β-Li3Sb(110) covered by face-centered cubic Au(111), coincidence cell 3 was studied in r2SCAN+rVV10, where its shortest film–substrate distance equals 2.53 Å and its interface dipole equals 1.26 eV.

Within r2SCAN meta-GGA, Mn5Co4B2 in I41/amd, No. 141 is found to have a highest magnetic moment on any atom of 3.20 μB, a saturation magnetization of 1.96 T, a Fermi-level spin polarization magnitude of 62 % and an energetic preference for ferromagnetism over the lowest-lying alternative ordering of 23 meV per magnetic atom.

Within r2SCAN+rVV10, monoclinic BiScO3(010) covered by cubic CdS(110) is found to have a work of separation of 0.684 J/m2, a shortest film–substrate distance of 2.18 Å and an interface dipole of 0.657 eV.

LaBN2 in P-1, No. 2 was studied in r2SCAN meta-GGA, where its rigidity modulus equals 60 GPa and its modulus of elasticity equals 156 GPa.

P63/mmc C(0001) on P63/m Si3N4(0001), fit 2 was studied in r2SCAN+rVV10 (remark: this method failed a lab check: work of separation), where its work of separation equals 0.348 J/m2.

Within r2SCAN+rVV10, Cd5OS4 in P-4m2, No. 115 is found to have a ΔHf of -0.85 eV/atom.

TaN(11-20) [P-6m2] covered by fcc Cu(111) was studied in r2SCAN+rVV10, where its work of separation equals 3.05 J/m2, its shortest film–substrate distance equals 2.02 Å and its contact potential difference Φ(film) − Φ(substrate) equals 0.303 eV.

Ca3MgHf3ZrO12 in P41 was studied in G0W0 with spin-orbit coupling, where its calculated Eg equals 6.74 eV.

rhombohedral Al2O3(0001)/high-temperature BaSiO3(001) was studied in r2SCAN+rVV10 with HSE06 band edges, where its ΔEv (film relative to the substrate) equals -0.152 eV and its ΔEc (film relative to the substrate) equals 1.58 eV.

The (131) face of Cr5B6 in Cmmm, No. 65 (spin-restricted) was studied in DFT (PBEsol), where its work function φ equals 5.11 eV.

Within r2SCAN+rVV10, Pnma Mg2SiO4(101) on Imma Zn2SnO4(011) [spinel (111)], fit 2 is found to have a work of separation of 2.17 J/m2, a shortest film–substrate distance of 1.88 Å and an interface dipole of -2.13 eV.

Within r2SCAN meta-GGA, BaZnO2 in P3121, No. 152 is found to have a K0 of 93 GPa.

Within r2SCAN+rVV10 with HSE06 band edges, orthorhombic FeAl3Si2(100) on top of tetragonal LaCuOS(101) (remark: this method failed a lab check: a barrier's change between two metals on one substrate) is found to have a Schottky barrier height for electrons of 1.03 eV and a Schottky barrier height for holes of 1.83 eV.

WSi2 deposited on GaSb(110) was studied in r2SCAN meta-GGA, where its energy per unit interface area equals 1.89 J/m2.

face-centered cubic Au(100) covered by cubic BaNbO3(100), coincidence cell 2 was studied in r2SCAN+rVV10, where its work of separation equals 1.78 J/m2, its shortest film–substrate distance equals 3.54 Å and its contact potential difference Φ(film) − Φ(substrate) equals -3.12 eV.

hexagonal AlN(11-20) covered by cubic TaIr3(111) was studied in r2SCAN+rVV10, where its shortest film–substrate distance equals 2.04 Å and its interface dipole equals 1.10 eV.

3C-Ag(111) on top of trigonal MgCl2(0001) was studied in r2SCAN+rVV10 with HSE06 band edges (remark: this method failed a lab check: a barrier's change between two metals on one substrate), where its Schottky barrier height for electrons equals 1.88 eV and its Schottky barrier height for holes equals 5.12 eV.

Within r2SCAN+rVV10 with HSE06 band edges, hexagonal NbSe2(0001) on top of cubic HgF2(111) (remark: this method failed a lab check: a barrier's change between two metals on one substrate) is found to have a Schottky barrier height for electrons of 0.303 eV and a Schottky barrier height for holes of 2.18 eV.

rhombohedral GeTe(11-20) covered by tetragonal LaOBr(001) was studied in r2SCAN+rVV10, where its work of separation equals 0.300 J/m2, its shortest film–substrate distance equals 3.46 Å and its interface dipole equals 0.0240 eV.

Within r2SCAN+rVV10 with HSE06 band edges, a film of Ni(001) on TiO2(101) (anatase type) is found to have a Schottky barrier height for electrons of 0.219 eV. Measurements on Ni on TiO2 (rutile) find a Schottky barrier for electrons of 1.1 eV (film, 298 K, effective barrier, thermally grown oxide on Ti, current-voltage).

Within r2SCAN+rVV10 with HSE06 band edges, trigonal SiO2(10-10)/rhombohedral AlF3(0001), coincidence cell 3 is found to have a ΔEv (film relative to the substrate) of 2.27 eV and a ΔEc (film relative to the substrate) of -0.608 eV.

Within r2SCAN+rVV10, Pnma Ca2Si(001) on I-42d CaGeN2(110) is found to have a work of separation of 1.41 J/m2, a shortest film–substrate distance of 1.83 Å and an interface dipole of -0.595 eV.

Within r2SCAN+rVV10, Aem2 Bi2TeO5(100) on F-43m SiGe(110) is found to have a work of separation of 1.05 J/m2, a shortest film–substrate distance of 1.60 Å and an interface dipole of -1.01 eV.

Within r2SCAN meta-GGA, a Sb3Hf/a-ZrO2 gate stack (remark: a learned potential made the glass) is found to have a metal work function after separation from the dielectric of 4.05 eV and an unrelaxed work of separation of 1.36 J/m2.

orthorhombic Bi2S3(100) covered by cubic PbF2(111) was studied in r2SCAN+rVV10, where its work of separation equals 0.368 J/m2, its shortest film–substrate distance equals 2.51 Å and its interface dipole equals -0.0109 eV.

a film of Co(0001) on monoclinic tungsten trioxide-structured WO3(−101) was studied in r2SCAN+rVV10 with HSE06 band edges, where its Schottky barrier height for electrons equals 0.0186 eV.

Within r2SCAN+rVV10, monoclinic Te2O5(001) covered by cubic GaP(110) is found to have a work of separation of 1.05 J/m2, a shortest film–substrate distance of 1.92 Å and an interface dipole of 0.160 eV.

Within r2SCAN+rVV10 with HSE06 band edges, tetragonal CuGaSe2(110)/cubic GaAs(110) is found to have a ΔEv (film relative to the substrate) of -0.309 eV and a ΔEc (film relative to the substrate) of -0.251 eV.

Within r2SCAN+rVV10, R-3m KErS2(0001) on R-3m TlErS2(0001) is found to have a work of separation of 1.06 J/m2, a shortest film–substrate distance of 3.17 Å and an interface dipole of -3.04 eV.

orthorhombic Na3AgO2(110) covered by cubic BaZrO3(100) was studied in r2SCAN+rVV10, where its work of separation equals 1.91 J/m2, its shortest film–substrate distance equals 1.98 Å and its interface dipole equals 1.86 eV.

ζ-Ta4C3 was studied in r2SCAN meta-GGA, where its ΔHf equals -0.71 eV/atom.

B1 LaBi(100) on top of 4H-CdBr2(0001) [4H polytype] was studied in r2SCAN+rVV10 with HSE06 band edges (remark: this method failed a lab check: a barrier's change between two metals on one substrate), where its Schottky barrier height for electrons equals 0.0346 eV and its Schottky barrier height for holes equals 3.85 eV.